When a thin film exposing the (001) face of platinum diarsenide (about 11 Å thick, with Bi for the outermost As) is calculated with PBE, the work function is 3.8 eV. We ran PBEsol on C$_{4}$Mo$_{3}$W (space group Imm2, orthorhombic) and found that its incompressibility is 382 GPa. When GeMgNP (space group P3m1, trigonal) is calculated with AM05, the mean electronic dielectric constant ε$_{∞}$ is 7.882 and the orientationally averaged refractive index in the long-wavelength limit is 2.808. We ran LAK on Co$_{3}$RuSi$_{4}$ (space group R3, rhombohedral) (remark: doubtful) and found that its electronic density of states near the Fermi level (within about 0.4 eV) is 0.250 states/eV per atom and its degree of spin polarisation around E$_{F}$ is 3.01 %. When a 2D sheet of AsFMo (space group R3m, rhombohedral) (3 layers) is calculated with PBE+D3(BJ) (remark: doubtful: the gap is so narrow that the bands may be crossed or inverted), the calculated minimum direct energy gap is 0.423 eV. We ran PBEsol on C15 ScIr2 (space group Fd-3m) and found that its electronic density of states near the Fermi level (within about 0.4 eV) is 0.751 states/eV per atom. We ran PBEsol on the (1 0 0) face of costibite (cobalt sulfoantimonide) (8.9 Å film) and found that its surface energy γ is 1.3 J m⁻². We ran PBEsol on a neutral Sr vacancy in Sr2Sc2CAs2 (space group P-6m2) (28-atom cell) and found that its average outward relaxation of the first-neighbor shell around the defect is 0.150 Å and its max. displacement of host atoms is 0.363 Å. When AlIn$_{2}$Sb$_{3}$ (space group P3m1, trigonal) is calculated with r2SCAN, the cell parameter a is 4.546 Å and the c-axis lattice parameter is 11.14 Å. When the (1 1 0) face of AgAl$_{2}$Co (space group P4/mmm, tetragonal) (8.1 Å film) is calculated with PBEsol, the surface energy γ is 1.6 J m⁻². We ran PBEsol on the (010) surface of ZrMo2N3 (space group Cmc21) (15.0 Å film) and found that its surface energy γ is 1.9 J m⁻². When the (1 1 0) face of monoclinic C$_{5}$Nb$_{6}$ (space group C2/m, monoclinic) (9.0 Å film) is calculated with PBE, the electronic density of states near the Fermi level (within about 0.2 eV) is 0.495 states/eV per atom. We ran PBEsol on the (11$\bar{2}$0) face of AlCCrNb (space group P$\bar{6}$m2, hexagonal) (6.0 Å film) and found that its surface energy γ is 2.7 J m⁻². We ran PBE+D3(BJ) on a W dopant on a Sn site (W_Sn) in SnReS3Se (space group P3m1) (1 in 4) and found that its electronic density of states near the Fermi level (within about 0.4 eV) is 0.460 states/eV per atom. We ran LDA on neutral Vac$_\text{Ge}$ (next to 4 Ge) in Ge$_{5}$Si (space group Cm, monoclinic) (30-atom cell, Si-rich) and found that its defect formation energy is 2.8 eV. When the (0 0 1) face of BiNaO$_{2}$ (space group C2/c, monoclinic) (9.6 Å film) is calculated with PBE, the ionisation energy is 4.5 eV. When a neutral N vacancy in Ti2AlN (space group P63/mmc) (32-atom cell) is calculated with PBEsol, the average outward relaxation of the first-neighbor shell around the defect is 0.053 Å and the max. displacement of host atoms is 0.055 Å. When As substituting for O (next to 2 Si) in GeSi3O8 (space group P-4) (1 in 16) is calculated with PBEsol, the total magnetization of the cell is 1 μ_B and the highest spin magnetic moment among all atomic sites is 0.317 μ_B. When CSi$_{5}$ (space group Amm2, orthorhombic) is calculated with PBE, the cell volume per atom is 17 Å^3/atom. When the (0 1 0) face of CoCuV (space group Imm2, orthorhombic) (10.5 Å film) is calculated with r²SCAN+rVV10, the electronic density of states at the Fermi level N(E$_{F}$) is 1.019 states/eV per atom. We ran r2SCAN on As$_\text{S}$ in rhombohedral dichromium trisulfide (1 in 18) and found that its ΔE$_{sub}$ is 2.0 eV. When GaO$_{3}$Y (space group R3c, rhombohedral) is calculated with SevenNet-0 (machine-learned potential), the transverse wave speed c$_{T}$ in a polycrystalline solid is 3.249 km/s and the Debye temperature Θ$_{D}$ from the average sound velocity is 475.2 K. We ran r2SCAN on neutral Mn$_\text{P}$ in manganese monophosphide (space group Pnma, orthorhombic) (32-atom cell, P-rich) (remark: doubtful: it includes the strain energy of another functional's geometry) and found that its defect formation energy is 4.7 eV. We ran RPBE on Hf$_\text{Ti}$ in titanium monoarsenide (space group P6$_{3}$/mmc, hexagonal) (1 in 16) and found that its electronic density of states near the Fermi level (within about 0.4 eV) is 0.542 states/eV per atom.